{"compound": "*BH2 → *BH + *H over Ru(0001)", "method": "optB88-vdW//rev-vdW-DF2", "remark": "the same calculation in rev-vdW-DF2 missed its lab check", "activation energy from the adsorbed reactant [eV]": 0.14}
{"compound": "the reaction CH3C(C)CH2* → CH3C(C)CH* + H* on Rh(111)", "method": "rev-vdW-DF2", "remark": "this method missed its lab check", "activation energy from the adsorbed reactant [eV]": 0.52}
{"compound": "the reaction BH2OC(CH3)(CHC(CH3)(O))* → BHOC(CH3)(CHC(CH3)(O))* + H* on Mo(111)", "method": "RPBE//rev-vdW-DF2", "activation energy from the adsorbed reactant [eV]": 0.01, "transition-state level on the energy profile, with the gas-phase reactant as zero [eV]": -1.13}